First-principles data

[r2SCAN meta-GGA] PdAlCrO6 (P42nm): n-type DOS effective mass = 1.5 mₑ, conduction-band effective DOS at room temperature = 4.7e+19 cm^-3, separation between the lowest conduction band and the next one of the same spin = 0.82 eV, valence-band hole effective mass = 1.0 mₑ, DOS effective mass m*_DOS (holes) = 2.6 mₑ, effective DOS N_v (T = 300 K) = 1.1e+20 cm^-3
[r2SCAN meta-GGA] CaAl2P2 (P63/mmc): n-type DOS effective mass = 1.5 mₑ, conduction-band effective DOS at room temperature = 4.6e+19 cm^-3, energy difference between the first and second conduction bands = 0.00 eV, valence-band hole effective mass = 0.27 mₑ, DOS effective mass m*_DOS (holes) = 0.36 mₑ, effective DOS N_v (T = 300 K) = 5.5e+18 cm^-3
[r2SCAN+rVV10] C2H5Cl3O (Pca21): n-type DOS effective mass = 10 mₑ, conduction-band effective DOS at room temperature = 8.2e+20 cm^-3, energy difference between the first and second conduction bands = 0.00 eV, valence-band hole effective mass = 36 mₑ, DOS effective mass m*_DOS (holes) = 25 mₑ, effective DOS N_v (T = 300 K) = 3.2e+21 cm^-3
[r2SCAN+U] CrAgF₆ (P-1): n-type DOS effective mass = 7.4 mₑ, conduction-band effective DOS at room temperature = 5.1e+20 cm^-3, separation between the lowest conduction band and the next one of the same spin = 0.25 eV, absolute energy difference between the majority- and minority-spin conduction band edges = 1.80 eV, valence-band hole effective mass = 5.9 mₑ, DOS effective mass m*_DOS (holes) = 5.6 mₑ